Computed values

compound & case & method & remark & C_Q(⁷¹Ga) [MHz] & EFG tensor asymmetry \\
\hline
InGaZnO$_{4}$ (amorphous, quench rate = 270 K/ps) & Ga atom (neighbours O at 1.81, 1.87, 1.89 and 1.90 Å; nearest metal Ga at 2.97 Å; 2.11 Å from the defect) at an O vacancy (charge +2; the missing O was bonded to 2 In and 1 Ga; nearest metals Ga at 2.1 Å, In at 2.4 Å, In at 2.8 Å, Ga at 3.5 Å and In at 3.8 Å) & HSE06 on r²SCAN geometries & such values missed their lab check; a learned potential made the glass; includes a lasting rearrangement of the glass & 37.7 & 0.39 \\